## MgPd2Ag (P4/mmm), neutral Ag vacancy, 32-atom cell, from the pure elements
DFT-r2SCAN results
ΔEf: 1.52 eV

## Au3InSnBi (R3), neutral In-on-Bi antisite, 24-atom cell, from the pure elements
DFT-r2SCAN results
ΔEf: -0.38 eV

## rhombohedral LaGaO3 (R-3c), neutral La-on-Ga antisite, 30-atom cell, from the pure elements
DFT-r2SCAN results
ΔEf: 0.06 eV

## NiVSrAs2 (I-4m2), v_{Ni}^{0}, 25-atom cell, from the pure elements
r²SCAN+rVV10 results
remark: doubtful: it includes the strain energy of another functional's geometry
ΔEf: 1.11 eV

## Al3Ga5AsSb7 (Pmm2), Ga_{Al}^{0} (site 3 of 3), 32-atom cell, from the pure elements
DFT-PBEsol results
ΔEf: 0.15 eV

## Ga2NAs (R3m), neutral As vacancy, 28-atom cell, from the pure elements
SevenNet-l3i5 (machine-learned potential) results
ΔEf: 0.55 eV

## RuCu3Al6 (P3m1), neutral Cu vacancy (site 3 of 3), 40-atom cell, from the pure elements
DFT-r2SCAN results
ΔEf: 1.59 eV

## MoTa2N3 (P-6m2), V_{N}^{0} (next to 6 Ta), 24-atom cell, from the pure elements
DFT (LDA) results
remark: doubtful: it includes the strain energy of another functional's geometry
ΔEf: 4.83 eV

## TiZr3Hf3N8 (R-3m), C_{i}^{0}, 60-atom cell, from the pure elements
DFT-r2SCAN results
remark: doubtful
ΔEf: 3.61 eV

## SnSi8C (Cm), V_{Si}^{0} (site 1 of 8), 30-atom cell, from the pure elements
mBEEF results
remark: doubtful: it includes the strain energy of another functional's geometry
ΔEf: 1.10 eV

## Pd2PtSc5 (Fmmm), Sc_{Pt}^{0}, 32-atom cell, from the pure elements
SOGGA11 results
remark: doubtful: it includes the strain energy of another functional's geometry
ΔEf: 4.18 eV

## NbZr5HfN7 (R3m), Hf_{Zr}^{0} (site 4 of 5), 42-atom cell, from the pure elements
DFT-r2SCAN results
ΔEf: 0.08 eV

## CuAsSe (Pnma), V_{Se}^{0}, 24-atom cell, from the pure elements
DFT-HSE06 results
remark: doubtful: it includes the strain energy of another functional's geometry
ΔEf: 1.85 eV

## Ca2Cu4Zn3Al (P-4m2), neutral Zn vacancy (5-fold site), 30-atom cell, from the pure elements
r²SCAN+D3(BJ) results
remark: doubtful
ΔEf: 1.09 eV

## Zr5Ge3N (P63/mcm), V_{N}^{0}, 36-atom cell, from the pure elements
DFT-PBEsol results
ΔEf: 3.28 eV

## double perovskite LaNaCs2Cl6, Cl_{i}^{0}, 30-atom cell, from the pure elements
PET-OMat-S (machine-learned potential) results
remark: doubtful: the cell's symmetry or starting geometry may have kept it from a lower structure
ΔEf: 0.79 eV